CCSD(T)//PBE0-D3(BJ) predicts that the gas-phase reaction Pd(allyl)2 → Pd(allyl) + allyl (remark: not checked against measurements; the program warned about an electronic state) has a bond strength as the dissociation enthalpy at T = 298 K of 323.9 kJ/mol.
unimolecular rate theory on ωB97M(2)//PBE0-D3(BJ) predicts that gaseous Ir(hfac)(CO)2 (10 Pa in 100 Pa of N2, hfac: hexafluoroacetylacetonate) (remark: the same calculation in ωB97M-V missed its lab check on main-group rates) has a common logarithm of the upper bound to the total one-step unimolecular thermal decomposition rate in s⁻¹ at 100 °C of -22.1, a common logarithm of the upper bound to the total one-step unimolecular thermal decomposition rate in s⁻¹ at 200 °C of -13.8, a common logarithm of the upper bound to the total one-step unimolecular thermal decomposition rate in s⁻¹ at 300 °C of -8.2, a common logarithm of the upper bound to the total one-step unimolecular thermal decomposition rate in s⁻¹ at 400 °C of -4.3 and a minimum possible temperature for the overall single-step unimolecular decomposition rate to reach 0.01 s⁻¹ of 475 °C.
HSE gives Hf substituting for Ge (HfGe) in cristobalite-like germanium diselenide (I-42d) (remark: spin-orbit coupling matters here, and is left out; less sure for a partly filled d or f shell; the host's gap may be too narrow) a (-2/0) thermodynamic transition level above the valence band edge of 1.83 eV and a (-2/0) thermodynamic transition level below the conduction band edge of 0.65 eV.
r²SCAN predicts that an O atom (bonded to 3 In and 1 Ga; to 2 In and 1 Ga without the defect; 2.34 Å from the defect) at an O vacancy holding two H (charge +2; as one H on metal and a hydroxyl; the missing O was bonded to 1 In and 3 Zn; nearest metals Zn at 1.7 Å, Zn at 2.2 Å, Zn at 2.2 Å, In at 2.5 Å and Zn at 3.0 Å) in amorphous indium gallium zinc oxide with an atomic ratio of In:Ga:Zn = 2:1:3 (remark: not checked against measurements; a learned potential made the glass; without the cell's charged background, about 0.2 eV higher per unit of positive charge; with the core hole its sign may differ) has an O 1s binding energy shift in the initial-state approximation, relative to the O mean in the pristine film of -0.27 eV and an initial-state O 1s core-level binding energy shift relative to the same atom in the defect-free structure of 0.19 eV.
r²SCAN+rVV10 predicts that a free-standing (101) film of 4 cation layers cut from anatase (I41/amd) TiO2 (2×1 cell, with 2 HCl taken up on each face per 39 Å² cell) (remark: not checked against measurements) has an average cation–Cl bond length for surface Cl coordinated to 1 cation of 2.27 angstrom, a mean net atomic charge from Bader analysis for surface chlorine bound to 1 cation of -0.57 e, an average bond length d_avg of surface O coordinated to 3 metal atoms of 1.95 angstrom, a mean Bader charge of 3-coordinate oxygen at the surface of -1.17 e, an average M–OH bond length for surface OH coordinated to 2 cations of 1.99 angstrom and a mean Bader charge q_B of surface OH species shared by 2 metal centres of -0.59 e.
transition-state theory on r²SCAN+rVV10 gives the reaction Al-O + H2O → Al-OH + H-O of one molecule with one Al-O bond in Al2O3 with an amorphous structure (at one 1.83 Å bond picked for a low transition state and for a low product, with the attacked Al bonded to 5 O, and the leaving O to 3 Al at angles of 118° and 148° to the bond) (remark: not checked against measurements; a learned potential made the glass; other bonds change too; may be several orders of magnitude too high; the search is unsure in glasses with a metal; includes a lasting rearrangement of the glass; no tunnelling or back reaction) a log10 of the reaction rate per bond in s⁻¹ at 25 °C, in equilibrium with the gas at 1 bar of 11.4.
RPBE//rev-vdW-DF2 predicts that the reaction WO2Cl2* → WO2Cl* + Cl* on Si-terminated tetragonal WSi2(112) (remark: this method puts whole depositions too far uphill) has a reaction energy with each species adsorbed separately of -1.07 eV.
r²SCAN+rVV10 gives one Sb atom on free-standing monolayer 1T-HfSe2 with one Se vacancy in the upper face (where it lands from below) a Bader effective charge of Sb, positive for electron loss of 0.21 e, a Hirshfeld magnetic moment of Sb of 0.79 μ_B, a net spin moment of 1 μ_B, a minimum Sb–Se distance of 2.55 angstrom and a minimum Sb–Hf distance of 3.01 angstrom.
scalar-relativistic r²SCAN predicts that an isolated Cs⁰–Lu⁰ atom pair (lowest electronic state found, relative to the separate atoms) (remark: not checked against measurements) has a two-body interaction energy at 0.9 Å separation of 466.3 eV, a two-body interaction energy at 1 Å separation of 301.6 eV, a two-body interaction energy at 1.1 Å separation of 199.5 eV, a two-body interaction energy at 1.2 Å separation of 134.8 eV, a two-body interaction energy at 1.3 Å separation of 92.78 eV and a two-body interaction energy at 1.4 Å separation of 64.18 eV.
GGA-PBEsol gives Fe substituting for C (FeC) in 3C-silicon carbide (F-43m) (neutral, Fe relaxed off the site, like an interstitial beside a vacancy) (remark: from a small supercell, whose images affect the defect strongly; rough, as a distortion around the defect is nearly unstable) an on-site force constant of Fe along the softest direction of 9.7 eV/Å², a Fe self-force constant in the principal direction of intermediate stiffness of 25.9 eV/Å² and a largest eigenvalue of the on-site force-constant matrix of Fe of 25.9 eV/Å².
r²SCAN-D4//ωB97X-D3(BJ) predicts that gaseous SiI3 (name: triiodosilyl radical) has an AIE of 7.31 eV.
r²SCAN gives carbon (Fd-3m) (under a constant hydrostatic tension of 2 GPa, in tension along [111], other stresses relaxed, stress and strain counted from the hydrostatic state) an enthalpy per atom at 13.8% tensile strain relative to zero strain of 273.8 meV per atom and an enthalpy per atom at 15% tensile strain relative to zero strain of 307.6 meV per atom.
r²SCAN ΔSCF on r²SCAN+rVV10 geometries predicts that a surface Ga atom (bonded to 3 N, and to In of the adsorbate; 0.1 Å above the adsorbate-free surface's top heavy atom) beside reacted InMe3 (split into CH3In (on Ga and N), CH3 (on N) and CH3 (on Ga)) on bare GaN(10-10) (coverage 1.01 per nm²) (remark: its lab check passed, but had no case like this; its calibration, in a metal, may not carry over; other products may be lower) has a binding energy E_b of the gallium 2p3/2 level with respect to the vacuum level of the surface without adsorbates (calibrated to one measured line) of 1121.80 eV.
HSE06-D3//r²SCAN+rVV10 predicts that Ta(NMe2)5 adsorbed on Si(100)-(2×1), with one F on each dimer atom (coverage 0.85 per nm², reacted: split into TaC8H24N4F (with F from the surface, unbound) and C2H6N (on Si), 1 Ta-N bond opened) (remark: not checked against measurements; other products may be lower) has an E_ads for reactive adsorption from the gas phase (negative if exothermic) of -1.59 eV.
r²SCAN gives N-doped 3C-SiC (F-43m) with 3.12% of the C sites substituted (1.5×10²¹ cm⁻³) (periodic array of neutral dopants, at the undoped r2SCAN lattice, no spin-orbit coupling) (remark: not checked against measurements) an E_F relative to the CB edge (undoped host, equal number of excess electrons, jellium countercharge) of 0.644 eV.
r²SCAN+rVV10 predicts that an O atom (bonded to C; one of 2 alike) of intact adsorbed CoCp(CO)2 on bare Cu(111) slab (coverage 1.14 per nm²) has a d(O–C) of 1.17 angstrom and a vertical distance above the highest heavy atom of the adsorbate-free surface of 2.7 angstrom.
r²SCAN predicts that an extra La atom in amorphous sp²-bonded BN (charge +1, mean over cells) (remark: the glass is a bond-switching model; charge or spin leaves the guest in some cells) has a Bader charge of La at the migration saddle point of 1.90 e, a M_tot at the migration TS of 0 μ_B, a minimum La–neighbour separation at the saddle point of the migration path of 2.48 angstrom and a deformation energy of the glass at the diffusion transition state of 2.73 eV.
r²SCAN gives Ti substituting for Ta (TiTa) in B-tantala a d_min(Ti–O), q = -2 of 1.85 angstrom and a Ti displacement from the ideal lattice site, charge state -2 of 0.02 angstrom.
r²SCAN+rVV10//rev-vdW-DF2 predicts that the loss of one Cl atom from adsorbed AlClI2 to the Al/Co-terminated CoAl(110) surface, leaving AlI2* and Cl* (remark: the same calculation in rev-vdW-DF2 missed its lab check; an adsorbate has partly split; the slab's lower magnetic state isn't used) has an intrinsic activation energy of the surface step, from the adsorbed reactant of 1.13 eV.
PBE0-D3(BJ)//ωB97X-D3(BJ) predicts that the gas-phase dissociative ionization e⁻ + Co(CO)(NO)(NCMe) → Co(NO)(NCMe) + CO⁺ + 2 e⁻ (NCMe: acetonitrile) (remark: not checked against measurements) has a thermodynamic threshold (T = 0 K) of 15.19 eV.
scalar-relativistic CCSD(T) predicts that an isolated pair of neutral O and Hg atoms (lowest electronic state found, head-on collision, by centre-of-mass energy) (remark: not checked against measurements) has a r_min(E = 1 eV) of 1.653 angstrom, a r_min(E = 3 eV) of 1.538 angstrom, a r_min(E = 10 eV) of 1.359 angstrom, a r_min(E = 30 eV) of 1.163 angstrom, a r_min(E = 100 eV) of 0.924 angstrom and a r_min(E = 300 eV) of 0.707 angstrom.
r²SCAN+rVV10 predicts that OH-terminated a-InGaZnO4 (rearranged) after substitution of F for 1.7 OH per nm² (1.16 nm² cell) (remark: one patch of a glass that a learned potential made) has a mean net atomic charge (Bader) before modification, surface In that gains 1 added F neighbors of 1.98 e, a post-modification mean Bader charge of surface In bound to 1 added F of 2.02 e, a pre-modification average In–O back-bond distance (bonds that remain unbroken) at surface In sites that bind 1 added F of 2.209 angstrom and an average backbond length to O after the modification for surface In bound to 1 of the added F (intact backbonds only) of 2.214 angstrom.
B2GP-PLYP-D3(BJ)//ωB97X-D3(BJ) predicts that the gas-phase dissociative electron attachment e⁻ + CrOCl4 → CrOCl3 + Cl⁻ (remark: not checked against measurements; spin-contaminated) has a thermodynamic threshold (T = 0 K) of -2.22 eV.
rev-vdW-DF2 gives BHF/Mo(111) a Bader net charge Q_ads of -0.80 e, a work-function difference between the surface with and without the adsorbate, one adsorbate per 1.2 nm² of 0.10 eV and a top harmonic vibrational frequency of the adsorbed species of 1713 cm-1.
r²SCAN predicts that Zn substituting for Al at the Σ5 (210)[001] symmetric tilt grain boundary in L1_2-Al3Sc (substituting for Al 1.9 Å from the boundary plane, one solute atom per 1.12 nm²) (remark: not checked against measurements) has a solute segregation energy, referenced to a substitutional site in bulk Al3Sc (negative values favour segregation) of -0.05 eV.
transition-state theory on optB88-vdW//r²SCAN+rVV10 (no better than guessing on published processes) gives the initial uptake of bis(ethylcyclopentadienyl)ruthenium after the inhibitor aniline (100 Pa; a full layer wherever it stays) on bare Ru(0001) versus β-Si3N4(0001) with 6.0 OH and 6.0 NH per nm² (precursor at 10 Pa) (remark: r2SCAN+rVV10 missed its lab check on sticking probabilities; first steps on ideal surfaces, not a film's selectivity; the slab has a lower form; this approach missed its lab check on selectivity; uptake on Ru(0001) may be too high) a log10(rate on Ru(0001) / rate on hydroxylated Si3N4) at 150 °C of 19.1, a log10(rate on Ru(0001) / rate on hydroxylated Si3N4) at 250 °C of 15.2 and a log10(rate on Ru(0001) / rate on hydroxylated Si3N4) at 350 °C of 12.5.
r²SCAN ΔSCF on r²SCAN+rVV10 geometries gives a C atom (in CHCl2HfO2; bonded to H and 2 O) of the adsorbed product of the step O-HfCl3* + HCOOH → O-HfCl2(O2CH)* + HCl (earlier: HfCl4 binds at O-H and loses Cl as HCl) on α-cristobalite SiO2(101) surface with 4.9 single silanol groups per nm² (coverage 0.61 per nm²) (remark: not checked against measurements; the product may have lower forms) an initial-state part of the C 1s shift (relative to C bonded to H and 2 O in gaseous HCOOH) of 0.88 eV.
r²SCAN with spin–orbit coupling gives rock-salt SnAs (Fm-3m) (remark: not checked against measurements) a squared Drude plasma energy of 76.9 eV².
HSE predicts that H_O (one H on an O site) in amorphous In-Ga-Zn oxide with In:Ga:Zn = 1:1:2 (mean over 3 sites with 1 Ga + 2 Zn around the site) (remark: a learned potential made the glass; not checked against measurements) has a reaction energy per H atom for vacancy filling by H2 gas (negative if favourable), vacancy charge 0 empty and +1 filled, E_F at the conduction band minimum of -0.55 eV and a reaction energy per H atom for vacancy filling by H2 gas (negative if favourable), vacancy charge +2 empty and +1 filled, E_F at the conduction band minimum of -0.59 eV.
r²SCAN with HSE06 band edges + a hydrogenic model with r²SCAN's band mass gives B substituting for O (BO) in cubic STO (remark: the host's gap is unsure) a (+3/+4) thermodynamic transition level above the valence band edge of 3.31 eV, a (+3/+4) thermodynamic transition level below the conduction band edge of 0.02 eV, a (+2/+3) thermodynamic transition level above the valence band edge of 3.32 eV, a (+2/+3) thermodynamic transition level below the conduction band edge of 0.01 eV, a (+1/+2) thermodynamic transition level above the valence band edge of 3.33 eV and a (+1/+2) thermodynamic transition level below the conduction band edge of 0.00 eV.
LC-ωPBE-D3(BJ)/SMD//B3LYP-D4 with no outer waters predicts that the aqueous conversion of [Mg(NH2OH)(OH)(H2O)4]⁺ (octahedral, singlet, ligand bound by 1 amine N, protonated at O on N) to [Mg(NH2OH)(OH)(H2O)3]⁺ (trigonal bipyramidal, singlet, ligand bound by 1 O on N, protonated at amine N) (balanced by liquid water; ligand, in any protonation state: hydroxylamine) (remark: not checked against measurements) has a change in standard Gibbs free energy at 25 °C of 17.5 kJ/mol.
rev-vdW-DF2 predicts that Mo on S's site in free-standing monolayer MoS2 (2H) under 2% biaxial compression (remark: such values missed their lab check) has a (0/+1) thermodynamic transition level above the valence band edge of 0.48 eV, a (0/+1) thermodynamic transition level below the conduction band edge of 1.33 eV, a vacuum-aligned ε(+1/0) of -5.59 eV, a (-1/0) thermodynamic transition level above the valence band edge of 1.52 eV, a (-1/0) thermodynamic transition level below the conduction band edge of 0.29 eV and a vacuum-aligned ε(0/-1) of -4.55 eV.